Computed values

GaB2P2Sb (P3m1, no. 156), (11-20) face, 7.2 Å thin film / r2SCAN+D4 / calculated minimum direct energy gap: 0.831 eV
Mg2YPd4Al intermetallic (R-3m, no. 166), (10-10) face, 6.5 Å thin film / HSE06 / calculated band gap: 0.00 eV